Calculated properties

VASP (mBJ) run on cubic (3C) SiC film 10 microns thick with a dopant density of 4 x 10^16 cm^-3 (remark: an upper limit) finished: log₁₀ J_tun at breakdown = -20 A/cm²
VASP (mBJ) run on 32-µm-thick diamond-cubic carbon drift layer doped at 2×10¹⁵ cm⁻³ (remark: an upper limit) finished: log₁₀ J_tun at breakdown = -20 A/cm²
VASP (PBE) run on 1.1 µm layer of doped (1 × 10¹⁵/cm³) Al3InP4 (remark: an upper limit) finished: log₁₀ J_tun at breakdown = -20 A/cm²
VASP (mBJ) run on 1.7 µm layer of doped (1 × 10¹⁵/cm³) GaP (remark: an upper limit) finished: log₁₀ J_tun at breakdown = -20 A/cm²
Band-to-band tunnelling model with HSE06 gap and PBE momentum matrix elements run on 40 µm thick 3C-GaN layer doped at 2 × 10¹⁵ cm⁻³ (remark: an upper limit) finished: log₁₀ J_tun at breakdown = -20 A/cm²